[PBE+D3(BJ)] ordered WS₀.₇₅Se₁.₂₅ in No. 8, under biaxial strain of -0.75% in the (100) plane: direction-averaged hole mass m_h (harmonic mean) = 0.784 m_e, strain energy per atom = 1.816 meV atom⁻¹, mean in-plane stress σ_∥ (positive = tensile) = -1.985 GPa
[optB86b-vdW] MnFeAl₂ in No. 123 (remark: doubtful: it includes the strain energy of another functional's geometry): formation energy from the elements = -0.31 eV/atom